La2Rh4Ge3As in P-4m2 was studied in DFT-r2SCAN, where its ε2 at 3 eV excluding the intraband (Drude) term equals 10 and its ε2 at 5 eV excluding the intraband (Drude) term equals 8.5.

monoclinic SrCu3Si2 in No. 12 was studied in DFT-r2SCAN, where its ε2 at 3 eV excluding the intraband (Drude) term equals 9.6 and its ε2 at 5 eV excluding the intraband (Drude) term equals 7.2.

orthorhombic Nb3Mo3B4 in No. 38 was studied in DFT-r2SCAN, where its ε2 at 3 eV excluding the intraband (Drude) term equals 21 and its ε2 at 5 eV excluding the intraband (Drude) term equals 14.

Within DFT-r2SCAN, tetragonal Ca2Cu3ZnAl4 in No. 115 is found to have an ε2 at 0.5 eV excluding the intraband (Drude) term of 76, an ε2 at 0.75 eV excluding the intraband (Drude) term of 39, an ε2 at 1 eV excluding the intraband (Drude) term of 20, an ε2 at 1.25 eV excluding the intraband (Drude) term of 18, an ε2 at 1.5 eV excluding the intraband (Drude) term of 16 and an ε2 at 2 eV excluding the intraband (Drude) term of 10.

Within r2SCAN+rVV10, monoclinic BaCuS3 in No. 4 is found to have an ε2 at 0.5 eV excluding the intraband (Drude) term of 16, an ε2 at 0.75 eV excluding the intraband (Drude) term of 8.9, an ε2 at 1 eV excluding the intraband (Drude) term of 4.8, an ε2 at 1.25 eV excluding the intraband (Drude) term of 4.2, an ε2 at 1.5 eV excluding the intraband (Drude) term of 2.3 and an ε2 at 2 eV excluding the intraband (Drude) term of 1.7.

Within DFT-r2SCAN, orthorhombic Pt2TiAl in No. 59 is found to have an ε2 at 3 eV excluding the intraband (Drude) term of 17 and an ε2 at 5 eV excluding the intraband (Drude) term of 11.

Within DFT-r2SCAN, cubic Sc2FeCu in No. 225 is found to have an ε2 at 3 eV excluding the intraband (Drude) term of 10 and an ε2 at 5 eV excluding the intraband (Drude) term of 6.2.

La2Pd5Ga3 in Ibam was studied in DFT-r2SCAN, where its ε2 at 0.5 eV excluding the intraband (Drude) term equals 89, its ε2 at 0.75 eV excluding the intraband (Drude) term equals 52, its ε2 at 1 eV excluding the intraband (Drude) term equals 39, its ε2 at 1.25 eV excluding the intraband (Drude) term equals 28, its ε2 at 1.5 eV excluding the intraband (Drude) term equals 22 and its ε2 at 2 eV excluding the intraband (Drude) term equals 15.

tetragonal In2SnBi in No. 123 was studied in r2SCAN+rVV10, where its ε2 at 0.5 eV excluding the intraband (Drude) term equals 99, its ε2 at 0.75 eV excluding the intraband (Drude) term equals 46, its ε2 at 1 eV excluding the intraband (Drude) term equals 42, its ε2 at 1.25 eV excluding the intraband (Drude) term equals 37, its ε2 at 1.5 eV excluding the intraband (Drude) term equals 36 and its ε2 at 2 eV excluding the intraband (Drude) term equals 27.

orthorhombic CuCr2PuO8 in No. 65 was studied in r2SCAN+U, where its ε2 at 3 eV excluding the intraband (Drude) term equals 5.7 and its ε2 at 5 eV excluding the intraband (Drude) term equals 4.9.

orthorhombic LaIn2Sb2 in No. 63 was studied in r2SCAN+rVV10, where its ε2 at 3 eV excluding the intraband (Drude) term equals 17 and its ε2 at 5 eV excluding the intraband (Drude) term equals 6.1.

Within DFT-r2SCAN, tetragonal Ti3Ni4Ga in No. 123 is found to have an ε2 at 3 eV excluding the intraband (Drude) term of 18 and an ε2 at 5 eV excluding the intraband (Drude) term of 8.4.

Within DFT-r2SCAN, Ca3Pt8Sb in R3m is found to have an ε2 at 0.5 eV excluding the intraband (Drude) term of 89, an ε2 at 0.75 eV excluding the intraband (Drude) term of 69, an ε2 at 1 eV excluding the intraband (Drude) term of 38, an ε2 at 1.25 eV excluding the intraband (Drude) term of 24, an ε2 at 1.5 eV excluding the intraband (Drude) term of 22 and an ε2 at 2 eV excluding the intraband (Drude) term of 21.

Hf2NiP2 in P63/mmc was studied in DFT-r2SCAN, where its ε2 at 3 eV excluding the intraband (Drude) term equals 12 and its ε2 at 5 eV excluding the intraband (Drude) term equals 8.6.

Within DFT-r2SCAN, Sc3IrGa2Al3 in P-62m is found to have an ε2 at 0.5 eV excluding the intraband (Drude) term of 48, an ε2 at 0.75 eV excluding the intraband (Drude) term of 34, an ε2 at 1 eV excluding the intraband (Drude) term of 28, an ε2 at 1.25 eV excluding the intraband (Drude) term of 22, an ε2 at 1.5 eV excluding the intraband (Drude) term of 19 and an ε2 at 2 eV excluding the intraband (Drude) term of 26.

Within DFT-r2SCAN, rhombohedral LaPdAuZn in No. 160 is found to have an ε2 at 0.5 eV excluding the intraband (Drude) term of 50, an ε2 at 0.75 eV excluding the intraband (Drude) term of 43, an ε2 at 1 eV excluding the intraband (Drude) term of 35, an ε2 at 1.25 eV excluding the intraband (Drude) term of 23, an ε2 at 1.5 eV excluding the intraband (Drude) term of 18 and an ε2 at 2 eV excluding the intraband (Drude) term of 11.

Within DFT-r2SCAN, monoclinic MgZr5P6 in No. 12 is found to have an ε2 at 3 eV excluding the intraband (Drude) term of 12 and an ε2 at 5 eV excluding the intraband (Drude) term of 10.

Within DFT-r2SCAN, tetragonal Pd5Au4Al4 in No. 87 is found to have an ε2 at 0.5 eV excluding the intraband (Drude) term of 81, an ε2 at 0.75 eV excluding the intraband (Drude) term of 66, an ε2 at 1 eV excluding the intraband (Drude) term of 46, an ε2 at 1.25 eV excluding the intraband (Drude) term of 23, an ε2 at 1.5 eV excluding the intraband (Drude) term of 16 and an ε2 at 2 eV excluding the intraband (Drude) term of 13.

Within DFT-r2SCAN, monoclinic MoPd6Pt2 in No. 12 is found to have an ε2 at 0.5 eV excluding the intraband (Drude) term of 133, an ε2 at 0.75 eV excluding the intraband (Drude) term of 97, an ε2 at 1 eV excluding the intraband (Drude) term of 80, an ε2 at 1.25 eV excluding the intraband (Drude) term of 68, an ε2 at 1.5 eV excluding the intraband (Drude) term of 60 and an ε2 at 2 eV excluding the intraband (Drude) term of 37.

tetragonal UFe4Al8 in No. 139 was studied in DFT-r2SCAN, where its ε2 at 3 eV excluding the intraband (Drude) term equals 16 and its ε2 at 5 eV excluding the intraband (Drude) term equals 12.

Ti3CoPd2 in P4/mmm was studied in DFT-r2SCAN, where its ε2 at 3 eV excluding the intraband (Drude) term equals 17 and its ε2 at 5 eV excluding the intraband (Drude) term equals 11.

Within DFT-r2SCAN, tetragonal Au4Zn3Ga in No. 139 is found to have an ε2 at 3 eV excluding the intraband (Drude) term of 9.2 and an ε2 at 5 eV excluding the intraband (Drude) term of 3.1.

Within DFT-r2SCAN, orthorhombic Ta6Nb5Pt in No. 71 is found to have an ε2 at 3 eV excluding the intraband (Drude) term of 16 and an ε2 at 5 eV excluding the intraband (Drude) term of 17.

Within DFT-r2SCAN, Sr2Mg3Ag2 in C2/m is found to have an ε2 at 3 eV excluding the intraband (Drude) term of 4.5 and an ε2 at 5 eV excluding the intraband (Drude) term of 2.0.